Simulation summary

Intact adsorbed C2H4 on bare C54-phase TiSi₂(001) (adsorbate coverage of 0.64 per nm²) was studied in r2SCAN on r2SCAN+rVV10 geometries (remark: the thin slab distorts; the surface is metastable, as it has a lower form), where its work function Φ of the adsorbate/substrate system equals 3.64 eV. Within r2SCAN on r2SCAN+rVV10 geometries, reacted HBr (split into Br (on Mo) and H (on Mo)) on bare Mo(110) (coverage 0.89 per nm²) (remark: other products may be lower) is found to have a work function Φ of the adsorbate/substrate system of 4.51 eV. Reacted H2Se (split into Se (on Ni and Si) and 2 × H (on Si)) on clean NiSi(010) (Pnma setting, b the shortest axis) (adsorbate coverage of 0.89 per nm²) was studied in r2SCAN on r2SCAN+rVV10 geometries (remark: the thin slab distorts; the surface is metastable, as it has a lower form; other products may be lower), where its work function Φ of the adsorbate/substrate system equals 4.87 eV. Intact adsorbed NH2 on Ir(111) with one fcc-bound O atom per four top-layer Ir atoms (2×2 periodicity) (adsorbate coverage of 0.98 per nm²) was studied in r2SCAN on r2SCAN+rVV10 geometries, where its work function Φ of the adsorbate/substrate system equals 5.17 eV. Within r2SCAN on r2SCAN+rVV10 geometries, intact adsorbed butanal on 0.25 ML O(hcp)/Ru(0001)-(2×2) (adsorbate coverage of 0.99 per nm²) is found to have a work function Φ of the adsorbate/substrate system of 4.62 eV. Within r2SCAN on r2SCAN+rVV10 geometries, intact adsorbed dicobalt hexacarbonyl tert-butylacetylene on bare RuAl(110) (coverage 1.00 per nm²) (remark: at best metastable, as a reacted form is lower) is found to have a work function Φ of the adsorbate/substrate system of 4.77 eV. Within r2SCAN on r2SCAN+rVV10 geometries, reacted tBuCOOH (split into C5H9O2 (on Ti) and H (on Ti)) on clean TiN(100) (adsorbate coverage of 0.86 per nm²) (remark: other products may be lower) is found to have a work function Φ of the adsorbate/substrate system of 3.25 eV. Within r2SCAN on r2SCAN+rVV10 geometries, reacted CF2 (split into CF (on Co and Si) and F (on Si)) on adsorbate-free CoSi₂(111) cut to expose an intact Si-Co-Si sandwich layer (adsorbate coverage of 0.91 per nm²) (remark: other products may be lower) is found to have a work function Φ of the adsorbate/substrate system of 5.50 eV. Within r2SCAN on r2SCAN+rVV10 geometries, adsorbed atomic Cl on adsorbate-free W(110) (adsorbate coverage of 0.88 per nm²) is found to have a work function Φ of the adsorbate/substrate system of 4.76 eV. Reacted CO2 (split into O (on Al and Ni) and CO (on Ni)) on bare NiAl(110) (coverage 1.08 per nm²) was studied in r2SCAN on r2SCAN+rVV10 geometries (remark: other products may be lower), where its work function Φ of the adsorbate/substrate system equals 4.98 eV.